DFT results

## FeNi$_2$GeO$_6$ in R3, Sb substituting for Ge, 1-in-4 replacement
r2SCAN results
lattice constant a: 4.986 Å
unit-cell parameter c: 13.59 Å
average bond length at the dopant site (6 nearest neighbors): 1.983 Å
relative change in volume per atom: 2.401 %

## MoRu$_2$Ni$_2$ in I4mm
r2SCAN results
lattice constant a: 2.623 Å
unit-cell parameter c: 18.52 Å
mass per unit volume: 10.83 g cm⁻³
mean nearest-neighbour distance: 2.578 Å
shortest interatomic contact: 2.555 Å

## galena (PbS)
r2SCAN results
lattice constant a: 5.974 Å
experiment: a = 5.936 Å (galena)

## LaMo$_2$Si$_2$C in P4/mmm, N substituting for C, doped with 12.5% nitrogen
r2SCAN results
lattice constant a: 4.231 Å
unit-cell parameter c: 5.477 Å
average bond length at the dopant site (4 nearest neighbors): 2.123 Å
relative change in volume per atom: -0.265 %

## Ag$_{15}$In$_4$Bi in P4/mmm
r2SCAN results
lattice constant a: 4.209 Å
unit-cell parameter c: 21.20 Å

## TaRu$_5$Al$_4$ in P4/mmm, Ir substituting for Ru (next to 4 Al, 6 Ru and 4 Ta), 1-in-20 replacement
r2SCAN results
lattice constant a: 3.044 Å
unit-cell parameter c: 14.95 Å
average bond length at the dopant site (14 nearest neighbors): 2.834 Å
relative change in volume per atom: 0.136 %

## ZrGaSe in P4/nmm
r2SCAN results
lattice constant a: 3.684 Å
unit-cell parameter c: 8.574 Å
mass per unit volume: 6.848 g cm⁻³
mean nearest-neighbour distance: 2.710 Å
shortest interatomic contact: 2.605 Å

## ZrTi$_2$VN$_4$ in R-3m
r2SCAN results
lattice constant a: 3.035 Å
unit-cell parameter c: 29.74 Å
mass per unit volume: 6.171 g cm⁻³
mean nearest-neighbour distance: 2.128 Å
shortest interatomic contact: 2.101 Å

## ordered MoS$_{1.25}$Se$_{0.25}$Te$_{0.5}$ in Pm
r2SCAN+D3(BJ) results
lattice constant a: 5.638 Å
lattice constant b: 3.275 Å
unit-cell parameter c: 13.04 Å

## PdCu$_4$Sb in F-43m
r2SCAN results
lattice constant a: 6.916 Å

## Bi$_2$Se$_3$O$_{10}$ in C2/c, Te substituting for Bi, 1-in-4 replacement
HSE06 results
lattice constant a: 16.19 Å
lattice constant b: 7.915 Å
unit-cell parameter c: 8.069 Å
average bond length at the dopant site (7 nearest neighbors): 2.421 Å
relative change in volume per atom: 1.513 %

## TiCo2P2 in P-3m1, Fe substituting for Co, 25% Fe
r2SCAN results
lattice constant a: 3.594 Å
unit-cell parameter c: 5.742 Å
average bond length at the dopant site (4 nearest neighbors): 2.161 Å
relative change in volume per atom: 0.214 %

## Ir$_7$Ni in Fm-3m, Mn substituting for Ir (next to 12 Ir), 1-in-28 replacement
r2SCAN results
lattice constant a: 7.628 Å
average bond length at the dopant site (12 nearest neighbors): 2.700 Å
relative change in volume per atom: -0.235 %

## SrAu$_3$Zn$_2$ in P6/mmm
r2SCAN results
lattice constant a: 5.825 Å
unit-cell parameter c: 4.103 Å

## MoNi$_6$Al in P4/mmm
r2SCAN results
lattice constant a: 3.559 Å
unit-cell parameter c: 7.115 Å

## NiTa$_2$O$_6$ in P4$_2$/mnm, Pb substituting for Ni, 1-in-4 replacement
r2SCAN results
lattice constant a: 4.800 Å
unit-cell parameter c: 9.269 Å
average bond length at the dopant site (6 nearest neighbors): 2.353 Å
relative change in volume per atom: 5.161 %

## HfNb$_3$V$_2$N$_6$ in P3m1, Ti substituting for Hf, 1-in-4 replacement
r2SCAN results
lattice constant a: 2.928 Å
unit-cell parameter c: 16.22 Å
average bond length at the dopant site (6 nearest neighbors): 2.182 Å
relative change in volume per atom: -0.845 %

## Sr$_3$NbTi$_2$O$_9$ in Cmmm
r2SCAN results
lattice constant a: 5.592 Å
lattice constant b: 16.79 Å
unit-cell parameter c: 3.966 Å

## ZrAu in P4/nmm
r2SCAN results
lattice constant a: 3.540 Å
unit-cell parameter c: 6.356 Å

## Pd$_7$SnGe$_2$ in Fmmm, Pt substituting for Pd (11-fold site), 1-in-21 replacement
r2SCAN results
lattice constant a: 5.698 Å
lattice constant b: 5.701 Å
unit-cell parameter c: 19.97 Å
average bond length at the dopant site (2 nearest neighbors): 2.483 Å
relative change in volume per atom: 0.082 %

## Ta$_4$Rh$_3$ in P6/mmm
r2SCAN results
lattice constant a: 5.137 Å
unit-cell parameter c: 4.948 Å

## Ru$_3$Pt$_4$NiAl$_4$ in Cm
r2SCAN results
lattice constant a: 6.798 Å
lattice constant b: 3.920 Å
unit-cell parameter c: 15.20 Å

## ordered InP$_{0.4}$As$_{0.2}$Sb$_{0.4}$ in F222, Zn substituting for In (next to 4 Sb), 1-in-15 replacement
r2SCAN results
lattice constant a: 6.129 Å
lattice constant b: 6.131 Å
unit-cell parameter c: 31.24 Å
average bond length at the dopant site (4 nearest neighbors): 2.611 Å
relative change in volume per atom: -1.716 %

## ZrFeZn$_4$ in F-43m, Ni substituting for Fe, 1-in-4 replacement
r2SCAN results
lattice constant a: 7.003 Å
average bond length at the dopant site (16 nearest neighbors): 2.941 Å
relative change in volume per atom: 0.944 %

## TiTaCo$_2$Al$_4$ in P4mm, Zr substituting for Ta, 1-in-4 replacement
r2SCAN results
lattice constant a: 3.854 Å
unit-cell parameter c: 7.846 Å
average bond length at the dopant site (12 nearest neighbors): 2.798 Å
relative change in volume per atom: 1.259 %

## PdNi$_2$Sn$_4$ in R-3m
r2SCAN results
lattice constant a: 4.153 Å
unit-cell parameter c: 26.81 Å
mass per unit volume: 8.692 g cm⁻³
mean nearest-neighbour distance: 2.619 Å
shortest interatomic contact: 2.566 Å

## RuTlF$_6$ in R-3, Pb substituting for Ru, 1-in-4 replacement
r2SCAN results
lattice constant a: 5.487 Å
unit-cell parameter c: 15.88 Å
average bond length at the dopant site (6 nearest neighbors): 2.080 Å
relative change in volume per atom: 1.276 %

## SrWO4 in C2/c, Fe substituting for W, 1 in 4
r2SCAN results
lattice constant a: 7.607 Å
lattice constant b: 12.03 Å
unit-cell parameter c: 5.381 Å
average bond length at the dopant site (4 nearest neighbors): 1.646 Å
relative change in volume per atom: -1.134 %

## NbPd$_2$ in Immm, vanadium substituting for Nb, 1-in-9 replacement
r2SCAN results
lattice constant a: 2.813 Å
lattice constant b: 3.917 Å
unit-cell parameter c: 8.394 Å
average bond length at the dopant site (12 nearest neighbors): 2.767 Å
relative change in volume per atom: -1.002 %

## Nb2VO6 in P42/mnm, In substituting for V, 1 in 4
r2SCAN results
remark: not the ground state
lattice constant a: 4.780 Å
unit-cell parameter c: 9.174 Å
average bond length at the dopant site (6 nearest neighbors): 2.148 Å
relative change in volume per atom: 1.793 %

## MgZn$_2$WN$_4$ in I-42m, Au substituting for Mg, 1-in-5 replacement
r2SCAN results
lattice constant a: 4.724 Å
unit-cell parameter c: 8.956 Å
average bond length at the dopant site (4 nearest neighbors): 2.231 Å
relative change in volume per atom: 0.957 %

## SrHgSn in P6$_3$mc
PBEsol results
lattice constant a: 4.918 Å
unit-cell parameter c: 8.003 Å
mass per unit volume: 8.063 g cm⁻³
mean nearest-neighbour distance: 3.034 Å
shortest interatomic contact: 2.924 Å